DFT results

According to r2SCAN on r2SCAN+rVV10 geometries, a C atom (bonded to O and Co; C-O 1.14 Å, C-Co 1.78 Å; one of 3 alike) of intact adsorbed dicobalt hexacarbonyl tert-butylacetylene on bare α-Al2O3(0001) (coverage 0.73 per nm²) (remark: a bond of the surface opens; less sure, as electrons probably drifted into a level that the hole pulls down) has an atoms-in-molecules (AIM) charge on C with the core vacancy present and its charge counted of 0.44 e and an adsorbate's uptake of Bader electrons in response to core ionisation (overstates the charge transfer) of 0.17.
At the DFT (r2SCAN) level, the (Si_C–Fᵢ) defect complex in 4H-CSi (space group P6₃mc) (4H polytype, charge +3, on the C site with 4 Si at 1.89 Å, atom: C with 5 Si at 1.89 to 2.06 Å, 4.4 Å from the defect) shows a C Bader charge q (ground state) of -2.80 e and a defect-induced change in the Bader charge on carbon of -0.07 e.